Computed values

When Sn3SiO8 (space group R-3) is calculated with optB88-vdW, the volume per atom is 10.7 Å³/atom.
When Al2GaBAs4 (space group P3m1) is calculated with PET-MAD-S 1.6 (machine-learned potential) (remark: without LO-TO splitting), the ω_max(Γ) is 619 cm-1.
We ran DFT-PBEsol on MoRu2Si6 (space group Immm) (remark: doubtful: it includes the strain energy of another functional's geometry) and found that its formation energy per atom is -0.44 eV per atom.
We ran DFT-PBE on InCdAg2 (space group Pmm2) and found that its lowest optical-branch frequency at the BZ center (negative for an imaginary mode) is 56.58 cm-1.